ScSn (Cmcm) by TM → electronic DOS in a window of about ±0.2 eV centered on the Fermi energy 0.574 states/eV per atom, mean carrier speed at the Fermi energy 4.391 10⁵ m/s
Mg2SeS (Pmc21) by DFT-HSE06 (remark: doubtful: it includes the strain energy of another functional's geometry) → formation energy referenced to the P63mc phases of MgSe and MgS 4.734 meV/atom
Cd$_2$Mg$_2$S$_3$Se (No. 156) by DFT-r2SCAN → CBM effective mass 0.20 mₑ
Ca$_2$Co$_4$Ge$_4$LuY (No. 12) by DFT-r2SCAN → bulk elastic modulus 87 GPa
Mg2AlGa3O8 (R-3m), +1.5% shear strain between [11-20] and [1-100] by DFT-PBEsol → theoretical direct gap E$_g$,dir 3.492 eV
KRbLi2S2 (P4mm) by DFT-HSE06 → theoretical direct gap E$_g$,dir 3.954 eV
Cu$_2$SbSn (No. 166), constrained to the Au$_2$SnSb lattice by DFT-HSE06 → theoretical E$_g$ 0.00 eV
In2GaN3 (P3m1) by DFT-PBEsol → lowest zone-center optical phonon frequency (negative if imaginary) 48.26 cm⁻¹
Al$_2$As$_5$BGaIn (No. 8), +3% biaxial strain in (001), no Poisson relaxation by MACE-MPA-0 (machine-learned potential) → strain energy E$_s$ 17.91 meV/atom, mean biaxial stress (tension positive) 3.946 GPa
Mo$_4$Nb$_3$ (No. 166) by PET-OMAD-S (machine-learned potential) → lowest zone-center optical phonon frequency (negative if imaginary) 152.0 cm⁻¹
AlPdGa (P-6m2) by DFT-r2SCAN → ΔH$_f$ -0.33 eV per atom
rhombohedral Bi4AlIn3 (R3m) by optB88-vdW → theoretical E$_g$ 0.00 eV